First-principles data

CH3O/Rh(111) precovered with hfac at a density of 1.3 nm⁻², 1.57 nm² cell, hfac: hexafluoroacetylacetonate by rev-vdW-DF2 (remark: this method missed its lab check on clean surfaces; the clean surface's cell may differ in width) => change in adsorption energy relative to the clean surface (positive = weaker binding) -0.17 eV
CH3CH2I adsorbed on the (0001) face of ruthenium already covered with 1.9 cyclopentadienyl ligands per square nanometer, surface cell area 1.59 nm² by rev-vdW-DF2 (remark: this method missed its lab check on clean surfaces; the clean surface's cell may differ in width) => change in adsorption energy relative to the clean surface (positive = weaker binding) 0.17 eV